First-principles data

amorphous ternary oxide containing indium and gallium in a mole ratio of 1 to 5, In atom (with a share of the trapped electrons; neighbours O at 2.11, 2.19, 2.24 and 2.30 Å; nearest metal Ga at 2.62 Å; 3.51 Å from the defect) at an O vacancy holding one H (charge -1; as H on metal; the missing O was bonded to 3 Ga; nearest metals Ga at 1.9 Å, Ga at 2.1 Å, Ga at 2.2 Å, Ga at 3.2 Å and Ga at 3.3 Å)
functional: r²SCAN
remark: such values missed their lab check, which had only other elements; a learned potential made the glass; metals trap two of the electrons, and in HSE06 such forms are almost never as stable as charge +1
indium-115 quadrupolar coupling C_Q: 342 MHz
quadrupolar asymmetry: 0.33